First-principles data

- ordered Mg0.75Zn0.25O (space group #215), neutral Zn-on-Mg antisite defect (Zn_Mg), 32-atom cell: DFT-HSE06 theoretical maximum bandgap in the neighbourhood of the Fermi energy 4.185 eV, theoretical energy gap between occupied and unoccupied states 4.185 eV
- Sr3In4Ge2 (space group #12), (010) surface, 9.2 Å film: DFT-r2SCAN surface energy per unit area 0.74 J m-2
- Ti4AuZn (space group #123), (110) surface, 4.2 Å film: r2SCAN+SOC work function 4.11 eV
- Ga2Al5P4As3 (space group #1), neutral H in an interstitial position (H_i), 28-atom cell, from the pure elements: DFT-r2SCAN formation enthalpy 1.99 eV
- Ca2RhPdN (space group #123), neutral vacancy on the Pd sublattice (V_Pd), 40-atom cell: DFT-r2SCAN (remark: doubtful: the average over energy may be far from the value at the Fermi level itself, and can even change the other way) DOS near E_F (about ±0.4 eV) 0.400 states/eV per atom
- TaNbWMo (space group F-43m), neutral W-on-Mo antisite, 32-atom cell, from the pure elements: DFT-r2SCAN formation enthalpy 0.18 eV
- TaWMo4RuIr (space group #25): PET-OMat-S (machine-learned potential) polycrystalline shear wave velocity 2.688 km s⁻¹, θ_D from the mean sound velocity 357.5 K
- Cd2Zn2S3Se (space group R3m), (11-20) surface, 10.0 Å film: r2SCAN+D4 E_vac − E_CBM 3.95 eV
- MgO8Cl2 (space group #14), S-on-O substitution (S_O) (site 4 of 4), 1 in 32: DFT-HSE06 (remark: doubtful: it includes the strain energy of another functional's geometry) ΔE_sub 2.79 eV
- CuZnO2 (space group #156): SevenNet-l3i5 (machine-learned potential) single-crystal elastic constant C44 16.11 GPa, Poisson's ratio (Voigt–Reuss–Hill average) 0.435
- Cd3S2Se (space group #9), (010) surface, 3.6 Å film: HSEsol valence band maximum below the vacuum level 6.32 eV
- L12 Pd3Sn (space group Pm-3m), (311) surface, 6.0 Å film: DFT-HSE06 (remark: doubtful) work function 4.47 eV
- Pt3S2Se2Te2 (space group C2/m): BEEF-vdW DOS near E_F (about ±0.2 eV) 0.246 states/eV per atom
- Ga3PAs2 (space group #6): DFT-PBEsol theoretical bandgap 0.82 eV
- V4Pd5 (space group #139), (001) surface, 7.4 Å film: DFT-r2SCAN DOS near E_F (about ±0.2 eV) 0.867 states/eV per atom
- Ca4AlSn3 (space group #15), Zr-on-Ca substitution (Zr_Ca), 1 in 16: vdW-DF2 (remark: doubtful: it includes the strain energy of another functional's geometry) ΔE_sub 1.61 eV
- ScNbCo2Sb2 (space group Pmn21): DFT-PBEsol mean atomic volume 17.5 A^3/atom
- ordered Mg1.5Cd0.5SnO4 (space group #12), neutral vacancy on the O sublattice (V_O) (next to 1 Cd, 1 Mg and 2 Sn), 28-atom cell: DSH theoretical maximum bandgap in the neighbourhood of the Fermi energy 3.042 eV, theoretical energy gap between occupied and unoccupied states 3.042 eV
- Zr3RhCo2Ga3, (10-10)-oriented film, about 12 Å thick (on the ordered crystal's own axes), with Fe for the outermost Co: DFT-HSE06 work function 3.95 eV
- Pt3NiAl4 (space group #123), Ag-on-Pt substitution (Ag_Pt) (14-fold site), 1 in 12: r2SCAN+rVV10 DOS near E_F (about ±0.4 eV) 0.337 states/eV per atom
- CoAuCu4Sn6 (space group #12): DFT-r2SCAN ΔE_f -0.01 eV atom⁻¹
- CoCu4Al5 (space group C2/m), (100) surface, 5.0 Å film: DFT-PBEsol theoretical bandgap 0.00 eV
- TiGaF6 (space group #148), neutral vacancy on the Ga sublattice (V_Ga), 32-atom cell, from the pure elements: DFT-r2SCAN (remark: doubtful: the reference from which the result counts may be unsound) formation enthalpy 1.35 eV
- MnGa2 (space group #123), Mo-on-Mn substitution (Mo_Mn), 8.33% Mo: DFT-PBEsol DOS near E_F (about ±0.4 eV) 0.525 states/eV per atom, spin polarization ratio near the Fermi energy 2.82 %, total spin moment m_s of the cell 12.96 μ_B, max. atomic spin moment m_s 1.783 μ_B
- HfWSi2C4 (space group #156), N-on-C substitution (N_C) (next to 4 Si), 1 in 16: r2SCAN+D3(BJ)-ATM DOS near E_F (about ±0.4 eV) 0.346 states/eV per atom
- ordered In0.625Ga0.375Te (space group #139), neutral vacancy on the Ga sublattice (V_Ga) (site 2 of 2), 32-atom cell: DFT (LDA) DOS near E_F (about ±0.4 eV) 0.386 states/eV per atom
- RhCoPt2 (space group #166), (11-20) surface, 5.4 Å film: PET-OMat-S (machine-learned potential) surface energy per unit area 2.25 J m-2
- CdZn2STe2 (space group #119), (100) surface, 4.2 Å film: PET-OMAD-S (machine-learned potential) surface energy per unit area 0.25 J m-2
- Sc5Ga2N7 (space group #12): GW (G0W0 from r2SCAN) theoretical direct band gap 2.182 eV
- L12 Fe3Ga (space group #221), Sc-on-Ga substitution (Sc_Ga), 1 in 8: DFT-PBEsol DOS near E_F (about ±0.4 eV) 0.754 states/eV per atom, spin polarization ratio near the Fermi energy -26.69 %, total spin moment m_s of the cell 54.3 μ_B, max. atomic spin moment m_s 2.333 μ_B
- Sc5Ga2Si (space group #69), neutral Ga-on-Sc antisite defect (Ga_Sc) (14-fold site), 32-atom cell, from the pure elements: DFT-r2SCAN formation enthalpy 0.17 eV
- SrHf3N4 (space group #194): DFT-r2SCAN lattice parameter along the a axis 3.255 angstrom, c 22.30 angstrom